When SiH₃(ads) on Mo(110) with an initial acetylacetonate coverage of 1.7 per nm² (1.75 nm² cell, acac: acetylacetonate) is calculated with rev-vdW-DF2 (remark: this method missed its lab check on clean surfaces; an adsorbed state may be short-lived; the search may have missed a lower arrangement of the layer; the clean surface's cell may differ in width), the change in E_ads with respect to the pristine surface (positive = less strongly bound) is -0.02 eV.

When an O atom (bonded to 1 In and 2 Ga; 3.08 Å from the defect) at an O vacancy (charge +2; the missing O was bonded to 4 In; nearest metals In at 2.3 Å, In at 2.5 Å, In at 2.6 Å, In at 2.9 Å and In at 3.2 Å) in amorphous In-Ga-Zn-O (In:Ga:Zn = 3:2:1) is calculated with r2SCAN (remark: such values missed their lab check; a learned potential made the glass), the nuclear quadrupole coupling constant C_Q of ¹⁷O is 5.47 MHz and the asymmetry ηQ of the quadrupole coupling tensor is 0.42.

When the reaction O-H* + SnCl4 → O-SnCl3* + HCl (first ligand exchange) on hydroxylated wurtzite ZnO(0001), with 5.6 bridging OH per nm² (simulation cell of area 1.08 nm²) is calculated with transition-state theory on HSE06-D3(BJ)//r²SCAN+rVV10 (remark: r2SCAN+rVV10 missed its lab check on barriers; other bonds change too; the polar slab has an unscreened field; the products lie above the transition state), the common logarithm of the barrier-crossing rate constant in s⁻¹, starting from an intermediate, T = 100 °C is -6.2, the common logarithm of the barrier-crossing rate constant in s⁻¹, starting from an intermediate, T = 200 °C is -2.0, the common logarithm of the barrier-crossing rate constant in s⁻¹, starting from an intermediate, T = 300 °C is 0.8 and the common logarithm of the barrier-crossing rate constant in s⁻¹, starting from an intermediate, T = 400 °C is 2.7.

We ran r²SCAN+rVV10 on perovskite LaLuO3 ((110) film at 0% biaxial strain, space group P-1) (remark: not checked against measurements) and found that its elastic strain energy relative to the stress-free state is 7.7 meV per formula unit and its average biaxial stress (+ tensile, − compressive) is -0.1 GPa.